Computed values

intermetallic TaFe2 in P63/mmc, hexagonal by revPBE -> Ta spin moment 0.13 μB, Fe spin moment 1.68 μB
TaCl3 (tantalum chloride) in C2/m, monoclinic by vdW-DF2 -> Ta spin moment 0.00 μB